{"formula": "amorphous Si3N4 with 4.3 NH2 and 4.3 NH per nm²", "case": "etch step (*N)Si(OH)3 + H2O(g) → *NH + Si(OH)4(g) (H2O breaking the last Si-N back bond, with a neighbouring group of the surface as the proton's relay; once the site has reacted with 2 H2O), at the Si that starts bonded to O at 1.63, O at 1.64, O at 1.64 and N at 1.71 Å, whose 1.71 Å bond breaks, 1.16 nm² cell", "xc": "r2SCAN+rVV10", "remark": "not checked against measurements; a better way to the gas may need less; its edge-sharing tetrahedra may be unusually reactive; one patch of a glass that a learned potential made; one site of one small amorphous model; the surface is metastable, as it has a lower form", "E_des of the gaseous product [eV]": 1.18}